Calculated properties

Q: What does r2SCAN+rVV10 give for a B atom occupying an In lattice site in ordered In$_{0.75}$Al$_{0.25}$As in P$\bar{4}$3m, No. 215 (chemically ordered alloy)?
A: The d$_{min}$(B–As), q = 0 is 2.17 Å and the distance of the B atom from the lattice site, charge 0 is 0.02 Å.